Simulation summary

Crystal	System	Method	Remark	Result
clean ruthenium (0001) surface	reaction Si(nPr)Cl3 → SiC3H7* + Cl* + Cl* + Cl* (Si(nPr)Cl3 = trichloro(propyl)silane), 1.01 nm² cell	rev-vdW-DF2//r2SCAN+rVV10	not checked against measurements	ΔEr for forming the adsorbed products from the non-interacting reactants, with the surface annealed -4.14 eV
BHN(CH₃)₂* → N(CH₃)₂* + BH* on Mo(110)	-	r2SCAN+rVV10//rev-vdW-DF2	not checked against measurements	reaction energy relative to isolated adsorbed species, without coadsorbate interactions 0.37 eV
Si(110) slab with one H adsorbed on each Si atom of the top layer	reaction Si-H* + B2H6 → Si-B2H5* + H2, 1.25 nm² cell	optB88-vdW//r2SCAN+rVV10	not checked against measurements; the gaseous product is hardly bound there	ΔE_rxn (separated reactants → adsorbed products) 1.07 eV
SiI* → I* + Si* step on silicon-terminated NbSi₂(10-12)	-	r2SCAN+rVV10//rev-vdW-DF2	not checked against measurements; a pose with a barely broken bond is lower	reaction energy relative to isolated adsorbed species, without coadsorbate interactions -0.26 eV
the reaction CHCHCHCCHO* + O* → CHCHCHCCO* + OH* on Cu(111)	-	r2SCAN+rVV10//rev-vdW-DF2	not checked against measurements	reaction energy relative to isolated adsorbed species, without coadsorbate interactions -0.17 eV
AlN(0001), with NH2 on three in four of the top Al atoms and NH3 on the rest, carrying the product of N-H* + MoF6 → N-MoF5* + HF	reaction MoF5* + H2 → MoHF4* + HF, 1.00 nm² cell	ωB97M-V//r2SCAN+rVV10	not checked against measurements; the adsorbed by-product has given its proton to another atom; the polar slab has an unscreened field; the precursor's own reaction is doubtful; the reference surface relaxed to a lower form	ΔE_rxn (separated reactants → adsorbed products) 0.74 eV; gaseous product desorption energy 0.01 eV
the reaction CH3OH* → CH3O* + H* on Rh(111) precovered with 3.0 CH2CHCH2 per nm²	1.01 nm² cell	rev-vdW-DF2	not checked against measurements	reaction energy relative to isolated adsorbed species, without coadsorbate interactions -0.17 eV
decomposition of adsorbed (CH₃)₃CN to adsorbed CH₃C(CH₂)(CH₃)N and adsorbed H on silicon-terminated tetragonal MoSi₂(112) with 16.9 extra silicon atoms preadsorbed per square nanometer	1.24 nm² cell	rev-vdW-DF2	not checked against measurements; the surface itself rearranges; the layer rearranges into a lower form than its reference; the layer has a lower arrangement that the search missed	reaction energy relative to isolated adsorbed species, without coadsorbate interactions -0.61 eV
reaction IrCp(CO)2* + H* → Ir(CO)2* + CpH* on Ir(211)	-	optB88-vdW//rev-vdW-DF2	this method puts whole depositions too far uphill; a pose with a barely broken bond is lower	reaction energy relative to isolated adsorbed species, without coadsorbate interactions -0.58 eV
splitting of an adsorbed CH species into atomic C and atomic H, both adsorbed on Co(0001)	-	RPBE//rev-vdW-DF2	not checked against measurements	reaction energy relative to isolated adsorbed species, without coadsorbate interactions 0.44 eV
elementary step Al(Me-AMD)I* → Al(Me-AMD)* + I* over the Al–Ni-terminated (110) surface of NiAl	Me-amd: N,N'-dimethylacetamidinate	optB88-vdW//rev-vdW-DF2	this method puts whole depositions too far uphill	reaction energy relative to isolated adsorbed species, without coadsorbate interactions 0.13 eV
Ti(0001) whose terrace holds 0.8 Cl atoms per nm²	etch step *TiCl2 + *Cl → TiCl3(g) (the Ti is an adatom, and takes Cl from the terrace), 1.19 nm² cell	RPBE//r2SCAN+rVV10	not checked against measurements; its electronic state is in doubt; r2SCAN+rVV10's magnetism here may be an artefact	ΔE_reaction (product adsorbed, most stable form found) 0.25 eV
Al(Me-amd)(C₂H₅)₂* → Al(C₂H₅)₂* + Me-amd* on Al/Sc-terminated Al₃Sc(111)	Me-amd: N,N'-dimethylacetamidinate	RPBE//rev-vdW-DF2	this method puts whole depositions too far uphill	reaction energy relative to isolated adsorbed species, without coadsorbate interactions -0.15 eV
amorphous TiO2 with 4.1 OH per nm²	reaction AcOH → OAc* + H* (by O-H scission; AcOH = acetic acid), 1.46 nm² cell	optB88-vdW//r2SCAN+rVV10	not checked against measurements; one patch of a glass that a learned potential made	ΔE_rxn (separated reactants → adsorbed products) -1.16 eV
organosilicate glass (SiCOH) with one methyl group to three Si (modelled as Si30C10O55H30)	reaction Si-CH3 + HCl → Si-Cl + CH4 of one molecule with one Si-CH3 bond, lowest found in a search over such bonds	r2SCAN on r2SCAN+rVV10 geometries	the same calculation in r2SCAN+rVV10 missed its lab check on reaction energies; the glass is a bond-switching model	reaction energy ΔE (from the isolated molecule and bare glass, byproduct released as gas, negative if favorable) -1.04 eV
CH₂OH* dissociation into CH₂* and OH* on the Si/Ti-terminated Ti₅Si₃(0001) surface	-	r2SCAN+rVV10//rev-vdW-DF2	not checked against measurements; run without spin, with rev-vdW-DF2's change with spin added; the program warned about an electronic state	reaction energy relative to isolated adsorbed species, without coadsorbate interactions -2.19 eV